Crystal & Symmetry & Functional & Calculated density [g/cm3] & Average nearest-neighbor distance [Å] & Cell length a [Å] & b lattice parameter [Å] & c lattice constant [Å] & Mean bond length between the Ru site and its 6 nearest neighbours [Å] \\
\hline
W3RuS4 & P-1 & DFT (r2SCAN) & 10.02 & 2.372 & 6.391 & 6.416 & 6.480 & 2.469 \\